Calculated properties

formula  symmetry  system  theory  result
monoclinic Pd4HfCaP4  C2/m, #12  -1% [010] uniaxial strain  PBE  longest distance from Pd to its first shell of neighbours 3.056 Å; mean transverse strain 0.472 %
Co2Pt3PdSi3  Amm2  +0.75% uniaxial strain along [100]  PBEsol  longest distance from Pd to its first shell of neighbours 2.377 Å; mean transverse strain -0.300 %
PdNi7  P2/m  -1.5% biaxial strain in the (001) plane  PBEsol  longest distance from Pd to its first shell of neighbours 2.560 Å; strain normal to the (001) plane 0.984 %
orthorhombic PdBa2O3  Immm, #71  -  r2SCAN  longest distance from Pd to its first shell of neighbours 2.060 Å
orthorhombic PdS2  Pbca, #61  (001)-plane biaxial strain: -2.4%  PBE+D3(BJ)  longest distance from Pd to its first shell of neighbours 2.321 Å; strain normal to the (001) plane 4.994 %
orthorhombic In4AuNi6Pd  Pmm2, #25  (001)-plane biaxial strain: +0.8%  PBE  longest distance from Pd to its first shell of neighbours 2.617 Å; strain normal to the (001) plane -0.721 %
monoclinic Pd2SiGe  P21, #4  -2% [010] uniaxial strain  PBE  longest distance from Pd to its first shell of neighbours 3.226 Å; mean transverse strain 1.268 %
orthorhombic Pd3TaTi2Ge3  Amm2, #38  (100)-plane biaxial strain: +1.5%  r2SCAN  longest distance from Pd to its first shell of neighbours 3.075 Å; strain normal to the (100) plane -1.700 %
monoclinic Ni3Pd2PtSi3  Pm, #6  (001)-plane biaxial strain: -1%  PBE  longest distance from Pd to its first shell of neighbours 2.983 Å; strain normal to the (001) plane 1.318 %